Calculated properties

Compound, Space group, Functional, Maximum n-type thermoelectric figure of merit at 900 K (κ_L scaled from 300 K)
tetragonal LaVO₄, -, "derived from AMSET without the carriers' screening of phonons (r2SCAN's bands fitted to HSE06's, with spin-orbit coupling), and from the phonons' Boltzmann equation (r2SCAN)", 0.0674
monoclinic CaBi₄O₉, "P2/c, #13", "derived from AMSET without the carriers' screening of phonons (r2SCAN's bands fitted to HSE06's, with spin-orbit coupling), and from the phonons' Boltzmann equation (r2SCAN)", 0.198